Simulation summary

When the reaction Si-O + H2O → Si-OH + H-O of one molecule with one Si-O bond in low-k organosilicate glass (SiCOH) with a 1:1 CH3:Si ratio (Si22C22O33H66 supercell) (at one 1.63 Å bond picked as typical, with the attacked Si bonded to 3 O and 1 C, and the leaving O to 2 Si at an angle of 148° to the bond, with the molecule beside it, before it reacts) is calculated with r2SCAN+rVV10 (remark: the glass is a bond-switching model), the interatomic distance from the attacked Si center to the leaving-group O is 1.62 angstrom, the Si–O distance (attacked atom to the molecule's O) is 3.35 angstrom, the separation between the incoming molecule's O and the transferred H is 0.97 angstrom and the O(leaving)–H(transferred) distance is 4.49 angstrom.

When TiCl4 adsorbed on a full inhibitor layer of acetic acid (bound by AcOH + OH* → C2H3O2* + H2O; 3.4 per nm²), less one molecule per cell, on amorphous SiO2 film surface with an areal OH density of 4.1/nm² (1.45 nm² cell, gas at 10 Pa) is calculated with transition-state theory on optB88-vdW//r2SCAN+rVV10 (remark: not checked against measurements; one patch of a glass that a learned potential made; the slab has a lower form; with estimated vibrations), the log10(θ) at adsorption-desorption equilibrium for the intact molecule, 250 °C, reactions ignored is -4.4.

We ran rev-vdW-DF2 on OH adsorbed on Mo(110) precovered with 1.7 PhEt per nm² (1.75 nm² cell, PhEt: ethylbenzene) (remark: this method missed its lab check on clean surfaces; the search may have missed a lower arrangement of the layer; the clean surface's cell may differ in width) and found that its adsorption energy penalty vs. the clean surface (positive = weaker binding) is 0.18 eV.

When the etch step (*Si)(*SiH)2SiH + HF(g) + NH3(g) → (*Si)(*SiH)2SiF + H2(g) + NH3(g) (HF replacing H, with NH3 as the proton's relay) on Si(110) with a single hydrogen atom chemisorbed on each first-layer silicon atom (1.25 nm² cell) is calculated with transition-state theory on r2SCAN+rVV10 (remark: this method missed its lab check on barriers), the log10(k/s⁻¹) for barrier crossing from the adsorbed state at 25 °C is -2.1, the log10(k/s⁻¹) for barrier crossing from the adsorbed state at 250 °C is 3.4 and the log10(k/s⁻¹) for barrier crossing from the adsorbed state at 600 °C is 6.3.